Formula; Space group; System; Theory; Remark; Isotropic ¹⁷⁷Hf hyperfine coupling a [MHz]; Axial ¹⁷⁷Hf hyperfine coupling b (A∥ = a + 2b) [MHz]
hafnium(IV) oxide; Pca2₁; N(O)-Zr(Hf), charge 0, spin 1/2, on the O site with 3 Hf at a mean 2.10 Å, about C1 symmetry, nucleus: Hf with 1 N at 2.10 Å and 6 O at 2.11 to 2.24 Å, 2.1 Å from the atom with the most spin; PBEsol on HSE06 geometries; "the electron may be partly the host's own; the isotropic part lacks core polarization"; -21.3; 0.48